crystal	case	functional	remark	result
unsupported 3-cation-layer (001) slab cleaved from ferroelectric o-HfO$_2$ (Pca21)	polar axis c, with 1 × (OH⁻ added on the positive face and H⁺ added on the negative face) per 26 Å² cell	r²SCAN+rVV10	not checked against measurements	deviation of the cation interplanar spacing d_1,2 from its bulk value (planes indexed from the surface with positive polarization charge) -3.4 %; deviation of the cation interplanar spacing d_2,3 from its bulk value (planes indexed from the surface with positive polarization charge) -2.1 %
amorphous In-Ga-Zn oxide (In:Ga:Zn = 4:1:1)	O atom (bonded to 3 In; 3.74 Å from the defect) at interstitial H (charge -1; as a hydroxyl; nearest metals Ga at 2.5 Å, In at 2.6 Å, In at 2.7 Å, Ga at 2.8 Å and In at 3.1 Å)	LAK on r²SCAN geometries	such values missed their lab check; a learned potential made the glass; metals trap two of the electrons, and in HSE06 such forms are almost never as stable as charge +1; includes a lasting rearrangement of the glass	¹⁷O quadrupole coupling constant (C_Q) 5.76 MHz
gas-phase reaction WF6 + cyclo[CH2SiH2CH2SiH2] → W(CH2SiH2CH2SiH2F)F5	second reactant: a molecular model of a carbosilane ring of two Si; surface modeled: a low-k organosilicate	PBE0-D3(BJ)//ωB97X-D3(BJ)	not checked against measurements	enthalpy of reaction at 298 K -63.5 kJ/mol
Heusler LiRhGa$_2$	r2SCAN structure	r²SCAN + spin-orbit coupling + Boltzmann transport with a constant mean free path	the same calculation in r2SCAN missed its lab check	effective carrier density derived from the magnitude of the averaged Hall coefficient at 295 K 10.8 ×10²² cm⁻³; Hall mobility at 295 K normalized to a 1 nm mean free path 0.697 cm²/Vs
F atom transfer from adsorbed MoF$_4$ to the Si-terminated (112) surface of tetragonal MoSi$_2$, leaving MoF$_3$*	-	harmonic transition-state theory on optB88-vdW//rev-vdW-DF2	the same calculation in rev-vdW-DF2 missed its lab check on barriers; the saddle is mainly another motion than the bond's breaking	log10(k$_f$/s⁻¹) at 200 °C 11.3; log10(k$_f$/s⁻¹) at 300 °C 11.5; log10(k$_f$/s⁻¹) at 400 °C 11.6; log10(k$_{rev}$/s⁻¹) at 300 °C, per site at unit coverages 3.2
Si nitride Si-N bond cleavage by HF$_2$⁻ (Si(NH$_2$)(OH)$_2$-NH$_2$ cluster, aqueous phase)	3 further explicit waters, etchant at 1 mol/L, an alternative to the lowest path found, associative path	r²SCAN-D4/SMD//B3LYP-D4	this method missed its lab check; ωB97M-V's Si-N barriers are far below those from measured etch rates	Gibbs free energy barrier at 25 °C (largest rise from the reactants or any preceding minimum) 43.3 kJ/mol
an interstitial O2 molecule in amorphous In2O3	at a site beside a void where it rests at charge 0 as a triplet O2 molecule, with O bonded to no metal, and O bonded to In at 2.62 Å	DD-PBE0	a learned potential made the glass; not checked against measurements, and a related check on crystals missed; one site in one model	effective electron correlation energy (U) -0.51 eV
TS for gas-phase protolytic ligand exchange between TiF$_4$ and (CH$_3$)$_3$CNH$_2$ forming Ti((CH$_3$)$_3$CNH)F$_3$ with release of HF	singlet path	ωB97X-D3(BJ)	-	length of the forming H–F bond 1.01 Å; MBO(H···F) for the bond being formed 0.74
the reaction C2* → 2 C* on Al-terminated γ-TiAl(110)	-	harmonic transition-state theory on optB88-vdW//rev-vdW-DF2	the same calculation in rev-vdW-DF2 missed its lab check on barriers; the saddle has no imaginary mode on a rigid slab; the surface itself rearranges; the barrier may be too low, as DFT didn't follow the whole path	log10(k$_f$/s⁻¹) at 200 °C 3.7; log10(k$_f$/s⁻¹) at 300 °C 5.2; log10(k$_f$/s⁻¹) at 400 °C 6.3; log10(k$_{rev}$/s⁻¹) at 300 °C, per site at unit coverages 2.2
HCHO adsorption on Si(100)-2×1 with a single Cl on each atom of every dimer	coverage 0.85 per nm², intact	RPBE-D3//r²SCAN+rVV10	not checked against measurements; at best metastable, as a reacted form is lower in r2SCAN+rVV10	electronic adsorption energy ΔE$_{ads}$, exothermic negative -0.15 eV
the aqueous equilibrium [Ni(H2O)6]²⁺ + I⁻ ⇌ [NiI(H2O)5]⁺ + H2O	-	r²SCAN-D4/SMD//B3LYP-D4 with no outer waters	the same calculation in ωB97M-V/SMD missed its lab check; the method's mean absolute error on like measurements is 8.8 log units	log K for binding at 25 °C 4.5
gaseous SnCl3(OMe)⁻	doublet, anion of: trichloro(methoxo)tin	ωB97X-D3(BJ)	-	zero-point energy 1.203 eV